We ran HISS on interstitial hydrogen close to the interface of SiO2 with the (1-100) face of 4H-SiC (d = 0.9 Å from interface 1 into a-SiO2, bonding: 1 O (q = +1), 1 O (q = -1)) (remark: one site in one model; the H stays a proton, with its electrons on the stack's own atoms; the same calculation in HSE06 missed its lab check) and found that its +1/-1 trap level above the valence band edge of 4H-SiC is 2.02 eV.